Q: What does r²SCAN give for In2GaAsP2 in #8?
A: The mean bond length between the P site and its 6 nearest neighbours is 2.780 Å.

Task: estimate the r²SCAN result for ScPO4 in #14.
Answer: mean bond length between the P site and its 6 nearest neighbours 1.736 Å

Q: What does GGA-PBEsol give for In6SbPTe4 in #12?
A: The mean bond length between the P site and its 6 nearest neighbours is 2.784 Å.